We ran DFT-PBEsol on Ag2LaLi (R-3m) and found that its formation enthalpy is -0.21 eV/atom. We ran DFT-r2SCAN on Bi2In2CuAg (F222) and found that its formation enthalpy is 0.13 eV/atom. When MnPdLaGe2 (I-4m2) is calculated with DFT (LDA) (remark: doubtful: it includes the strain energy of another functional's geometry), the formation enthalpy is -0.57 eV/atom. When RhMoZrHf (F-43m) is calculated with r2SCAN+rVV10, the formation enthalpy is -0.50 eV/atom. We ran r2SCAN+D3(BJ) on In3TlH4S4 (P1) and found that its formation enthalpy is -0.41 eV/atom. We ran DFT-PBEsol on MgCu2SiSe2Te2 (C2) and found that its formation enthalpy is -0.36 eV/atom. When Zr4AsP (Imma) is calculated with DFT-PBEsol, the formation enthalpy is -1.02 eV/atom. We ran optB88-vdW on V2HfTa3C6 (P4mm) and found that its formation enthalpy is -0.65 eV/atom. We ran DFT-r2SCAN on RuSn2 (I4/mcm) and found that its formation enthalpy is -0.10 eV/atom. We ran DFT (LDA) on Zr3S2Se2Te2 (P3m1) and found that its formation enthalpy is -1.30 eV/atom. When ordered K0.4Li0.6I (C2/m) is calculated with AM05 (remark: doubtful: it includes the strain energy of another functional's geometry), the formation enthalpy is -1.36 eV/atom. We ran DFT-r2SCAN on Ga3B4As7 (R3m) and found that its formation enthalpy is -0.05 eV/atom. We ran PET-OMAD-S (machine-learned potential) on BeC2 (P4_2/mnm) (remark: doubtful: it includes the strain energy of another functional's geometry) and found that its formation enthalpy is 0.86 eV/atom. When ordered ZrTa0.5Nb2.5O6 (P1) is calculated with AM05 (remark: doubtful: it includes the strain energy of another functional's geometry), the formation enthalpy is -2.71 eV/atom. We ran DFT-HSE06 on Cu2MgSiS4 (Pc) and found that its formation enthalpy is -0.86 eV/atom. We ran HSE06+D3(BJ) on Mo3TiS2Se6 (P3m1) (remark: doubtful: it includes the strain energy of another functional's geometry) and found that its formation enthalpy is -0.89 eV/atom.